First-principles data

r²SCAN+rVV10 predicts that trigonal Re3B2 in P-3m1 has a total magnetic moment per atom of 0.00 Bohr magnetons per atom.
Boltzmann equation in PET-MAD, on a structure that the potential relaxed and DFT didn't predicts that Be3Pt2Se5 in I-4m2 (temperature: 300) has a κC/(κP + κC) at 300 K (phonon BTE, ML potential) of 0.0 %, a 4ph share of the total scattering rate of heat-carrying phonons at 300 K (phonon BTE with an ML potential) of 10 % and a phonon mean-free-path at a normalised accumulated thermal conductivity of 0.5 at 300 K (Peierls–Boltzmann equation, ML interatomic potential) of 80.6 nm.
r²SCAN+rVV10 gives rhombohedral BaBi2Po7 in R-3m a density of 8.68 g/cm^3 and a cohesive energy (E_coh) of 2.83 eV per atom.
r²SCAN+rVV10 predicts that tetragonal La4PSe3 in I4/mmm has a total magnetic moment per atom of 0.00 Bohr magnetons per atom.
PBEsol predicts that cubic Li4Ba3SrF12 in Im-3m has a calculated band gap of 6.74 eV.
HSE06 predicts that YTeCl in P21/m has a calculated minimum direct energy gap of 2.49 eV.
r2SCAN gives tetragonal Li7Lu2Ir3 in P4/mmm a solar absorptivity of a planar surface of 32 %, a plasmonic quality factor −ε1/ε2 at 633 nm of 1.03, a reflectance at 633 nm of 68 %, a luminous transmittance in daylight (10 nm film) of 44 %, a polarization contrast in reflectance at 633 nm of 2 points and a median-to-maximum ratio of the plasma frequencies along the three principal axes of 1.
r2SCAN gives orthorhombic Zn(SeCN)2 in P212121 a density of 2.86 g/cm^3, an energy above the convex hull of competing phases of 374 meV per atom and a cohesive energy (E_coh) of 4.34 eV per atom.
HSE06 gives rhombohedral Na2TiTeO6 in R3 an E_form of -1.99 eV per atom.
HSE06 gives orthorhombic ScOF in Imma an E_form of -3.83 eV per atom.
r²SCAN+U gives triclinic LiMoF6 in P-1 an average volume per atom of 12.8 A^3/atom.
r2SCAN predicts that rhombohedral LiAuF2 in R-3m has a total magnetic moment per atom of 0.00 Bohr magnetons per atom.
LDA predicts that tetragonal Ba2RhH4 in I4/mmm has an E_form of -0.66 eV per atom.
PBEsol gives ThMgSn in I4/mmm a ρph(300 K) along the most conductive axis of 18.30 μΩ cm, an electrical resistivity anisotropy ratio (max/min) of 2.74, an electron-phonon resistivity at 77 K in the Ziman approximation of 4.39 μΩ cm, a relative temperature coefficient of the electron-phonon resistivity, d(ln ρ)/dT, at 300 K of 0.35 % per K, a Drude relaxation time at 300 K of 19.9 fs and a plasma frequency (PBEsol) of 3.26 eV.
a calculation of effective masses (r²SCAN on HSE06's structure, without spin-orbit coupling) predicts that cubic Ba2GePoO6 in Fm-3m has a mh* along the lightest direction of 0.82 m₀, a maximum eigenvalue of the hole effective-mass tensor of 0.82 m₀, a splitting between the top two valence bands at the VBM of 0.98 eV, a minimum interband spacing to the next-higher band over near-edge electron states of 2.77 eV and a minimum energy spacing between the highest and second-highest valence bands near the band edge of 0.88 eV.
PBEsol gives cubic ScNi2Ga in Fm-3m a total magnetic moment per atom of 0.00 Bohr magnetons per atom.